DFT results

At the OFR2 level, PbMg3SSe3 (space group Pmm2) shows a me* of 0.50 mₑ. At the HSE06 hybrid DFT level, CaMg2WO6 (space group R3) (remark: doubtful) shows a me* of 2.70 mₑ.